Q: What does rev-vdW-DF2 give for C2 adsorbed on Mo(110) precovered with 14.3 O per nm² (1.12 nm² cell) (remark: the surface itself rearranges; the layer rearranges into a higher form than its reference, and a lower one may exist; an adsorbed atom has sunk below the surface; the search may have missed a lower arrangement of the layer)?
A: The shortest bond from adsorbate C to surface Mo is 2.05 Å and the C-C bond length within the adsorbate is 1.55 Å.